Within HSE, a vacant O site near the interface of orthorhombic-phase Hf0.5Zr0.5O2(100) on amorphous Al2O3 (5.9 Å into the orthorhombic Hf0.5Zr0.5O2 from interface 1, at a site bonded to 1 Hf + 2 Zr) (remark: one site in one model; a metastable level; this method missed its lab check) is found to have an optical (0 → -1) transition level above the o-Hf0.5Zr0.5O2 VBM of 5.86 eV, a Franck-Condon relaxation energy in charge state -1 after the vertical transition from 0 of 0.77 eV, an optical (-1 → 0) transition level above the o-Hf0.5Zr0.5O2 VBM of 4.18 eV, a Franck-Condon relaxation energy in charge state 0 after the vertical transition from -1 of 0.91 eV and a ΔQ = (Σ m_i ΔR_i²)^½ between charge states 0 and -1 of 3.0 amu^½ Å.